PBEsol on r2SCAN geometries predicts that an extra Cu atom in amorphous W4N (relaxed from the largest voids, mean over sites) (remark: the same calculation in r2SCAN missed its lab check; a learned potential made the glass; an estimate, as the glass settled further at some sites; single hops understate the barrier to diffusion) has an insertion energy at the transition state of the easiest hop, with respect to bulk Cu of 2.75 eV.

RPBE on r2SCAN geometries gives an excess Ag atom in non-crystalline Ta2N (relaxed from the largest voids, mean over sites) (remark: the same calculation in r2SCAN missed its lab check; a learned potential made the glass; other atoms move most in some hops; an estimate, as the glass settled further at some sites; single hops understate the barrier to diffusion) an insertion energy at the transition state of the easiest hop, with respect to bulk Ag of 3.29 eV.

PBEsol on r2SCAN geometries gives an excess Sn atom in non-crystalline Ta4N5 (relaxed from the largest voids, mean over sites) (remark: the same calculation in r2SCAN missed its lab check; a learned potential made the glass; other atoms move most in some hops; an estimate, as the glass settled further at some sites; single hops understate the barrier to diffusion) an insertion energy at the transition state of the easiest hop, with respect to bulk Sn of 3.39 eV.

RPBE on r2SCAN geometries gives an excess Si atom in non-crystalline Ta36Si14N50 (relaxed from the largest voids, mean over sites) (remark: the same calculation in r2SCAN missed its lab check; a learned potential made the glass; some hops don't start from their lowest state; the glass settled further at some sites; an estimate, as the glass settled further at some sites; single hops understate the barrier to diffusion) an insertion energy at the transition state of the easiest hop, with respect to bulk Si of 1.87 eV.